Calculated properties

SrSbS$_4$ (space group P$\bar{1}$), -1.5% biaxial strain in the (001) plane / PBEsol / electron effective mass m*: 0.48 m_0
GaLiGeO$_4$ (space group I$\bar{4}$) / r2SCAN / calculated minimum direct band gap: 4.039 eV
CuZn$_3$Co$_4$V$_4$ (space group I4mm) / r2SCAN / mass density: 8.081 g/cm^3 / average distance from each atom to its closest neighbor: 2.437 Å / lattice parameter a: 4.028 Å / cell length c: 17.71 Å / mean distance d$_{avg}$ of the 14 nearest atoms from the Co site: 2.652 Å
NiPSiO (space group Pmc2$_1$) / HSE06 / calculated VBM–CBM gap: 0.00 eV